OH-terminated amorphous SiO$_2$ (4.1 OH nm⁻²), reaction O-[C5H15N2Si]* + MoCl5 → O-MoCl4* + [C5H15N2Si]Cl at a full inhibitor layer of tris(dimethylamino)(methyl)silane (bound by SiMe(NMe2)3 + H* → SiC5H15N2* + C2H7N; 1.4 per nm²), surface cell area 1.45 nm² | rev-vdW-DF2//r²SCAN+rVV10 (remark: not checked against measurements; one patch of a glass that a learned potential made; the adsorbed precursor is ionized, so this holds only at about one per cell; the slab has a lower form) | activation barrier (from the adsorbed state): 2.02 eV
OH-terminated amorphous Ta$_2$O$_5$ (4.7 OH nm⁻²), reaction Ru(acac)2(CO)2 → Ru(acac)(CO)2* + acac* (Ru(acac)2(CO)2 = bis(acetylacetonato)dicarbonylruthenium), surface cell area 1.27 nm² | rev-vdW-DF2//r²SCAN+rVV10 (remark: r2SCAN+rVV10 missed its lab check on barriers; crowded by its periodic images; from a constrained structure, not a true saddle; one patch of a glass that a learned potential made; the slab has a lower form) | activation barrier (from the adsorbed state): 2.04 eV
NH$_2$/NH-terminated β-Si$_3$N$_4$(0001) (6.0 NH$_2$/nm², 6.0 NH/nm²), etch step (*N)2(*NH)SiH + HF(g) + H2O(g) → (*N)2(*NH)SiF + H2(g) + H2O(g) (HF replacing H, with H2O as the proton's relay), cell area 1.50 nm² | HSE06-D3(BJ)//r²SCAN+rVV10 (remark: r2SCAN+rVV10 missed its lab check on barriers; a higher saddle may lie on the way) | activation barrier (from the adsorbed state): 2.11 eV | transition-state energy (relative to the separated reactants): 0.87 eV | reverse barrier (from the adsorbed products): 2.79 eV
H-covered 4H-SiC(0001), reaction NH2(g) + H* → NH3(g) (abstraction by a radical) at a surface Si atom, 0.98 nm² cell | HSE06-D3(BJ)//r²SCAN+rVV10 with a CCSD(T) cluster correction (remark: r2SCAN+rVV10 missed its lab check on barriers) | activation barrier (from the adsorbed state): 0.16 eV | transition-state energy (relative to the separated reactants): 0.07 eV | reverse barrier (from the adsorbed products): 0.95 eV | overall barrier (largest rise from any state to a later one, desorption included): 0.16 eV
Si$_{0.5}$Ge$_{0.5}$(100)-(2×1) slab with every dimer atom bonded to a single H, etch step (*Ge)SiF3 + HF(g) → *GeH + SiF4(g) (HF breaking the last Si-Ge back bond; once the site has reacted with 2 HF), one Si at the site coordinated before the step to F at 1.58, 1.59 and 1.59 Å and Ge at 2.37 Å, 1.22 nm² simulation cell | rev-vdW-DF2//r²SCAN+rVV10 (remark: r2SCAN+rVV10 missed its lab check on barriers; one random arrangement of the alloy) | activation barrier (from the adsorbed state): 1.41 eV | transition-state energy (relative to the separated reactants): 1.18 eV | reverse barrier (from the adsorbed products): 2.60 eV
NH$_2$/H-terminated Si(100)-(2×1) (one of each per dimer, all NH$_2$ on the same side of the dimer row), reaction N-H* + Si2Cl6 → N-Si(SiCl3)Cl2* + HCl (first ligand exchange; SiCl3 = trichlorosilyl), cell area 1.18 nm² | RPBE//r²SCAN+rVV10 (remark: r2SCAN+rVV10 missed its lab check on barriers) | activation barrier (from the adsorbed state): 0.31 eV | transition-state energy (relative to the separated reactants): 1.36 eV | reverse barrier (from the adsorbed products): 0.66 eV | overall barrier (largest rise from any state to a later one, desorption included): 1.36 eV
AlN(10$\bar{1}$0) with full NH$_2$ coverage of the surface Al sites and full H coverage of the surface N sites (one per site), reaction N-AlEt2* + N2H4 → N-AlEt(NHNH2)* + C2H6 (co-reactant's ligand exchange; following N-H* + AlEt3 → N-AlEt2* + C2H6; the grafted Al is bonded to one N and one NH2 of the surface), 0.93 nm² supercell | rev-vdW-DF2//r²SCAN+rVV10 (remark: r2SCAN+rVV10 missed its lab check on barriers) | activation barrier (from the adsorbed state): 1.30 eV | transition-state energy (relative to the separated reactants): 0.81 eV | reverse barrier (from the adsorbed products): 1.97 eV
uncovered monoclinic HfO$_2$($\bar{1}$11), reaction Hf(NMe2)4 → Hf(NMe2)3* + NMe2* (dissociative adsorption), 1.31 nm² supercell | r²SCAN+rVV10 (remark: this method missed its lab check on barriers; a higher saddle may lie on the way; other bonds change too; the saddle covers only a later part of the step) | activation barrier (from the adsorbed state): 1.13 eV | transition-state energy (relative to the separated reactants): -2.78 eV | reverse barrier: 0.35 eV
clean Cu(111), reaction C2H3O2* → CH3* + CO2 at a full inhibitor layer of acetic acid (bound by AcOH → C2H3O2* + ½ H2; 6.7 per nm²), surface cell area 1.48 nm² | r²SCAN+rVV10 (remark: this method missed its lab check on layers' densities and losses; a surface atom is also pulled from its site) | activation barrier: 2.70 eV
otherwise clean Si(001)-2×1, with one P atom in the nearest like top site that isn't bonded to the site, reaction PH2* → PH* + H* (decomposition of an adsorbed fragment; the group's H moves to a surface Si atom that is two bonds from its site, and its P atom bonds to a surface Si atom that is bonded to its site) at the two atoms of one dimer (Si-PH2 and Si-H), 2.36 nm² cell | RPBE//r²SCAN+rVV10 (remark: r2SCAN+rVV10 missed its lab check on barriers; a bare dimer is flat rather than buckled in some state; a structure isn't fully relaxed; its electronic state is in doubt) | activation barrier: 1.02 eV | reverse barrier: 0.85 eV
OH-terminated amorphous Al$_2$O$_3$ (7.2 OH nm⁻²), reaction C6H6O3P* + H* → C6H6 + HO3P* at a full inhibitor layer of phenylphosphonic acid (bound by PhPO3H2 + OH* → PC6H6O3* + H2O; 3.6 per nm²), surface cell area 1.11 nm² | r²SCAN+rVV10 (remark: this method missed its lab check on layers' densities and losses; a higher saddle may lie on the way; one patch of a glass that a learned potential made; the slab has a lower form) | activation barrier: 2.77 eV
clean Ru(0001), reaction SiMe2(C2H4CF3)(NMe2) → C7H15F3NSi* + H* (by C-H scission; SiMe2(C2H4CF3)(NMe2) = (dimethylamino)dimethyl(3,3,3-trifluoropropyl)silane), surface cell area 1.01 nm² | RPBE//r²SCAN+rVV10 (remark: r2SCAN+rVV10 missed its lab check on barriers; crowded by its periodic images) | activation barrier (from the adsorbed state): 0.60 eV | transition-state energy (relative to the separated reactants): 1.52 eV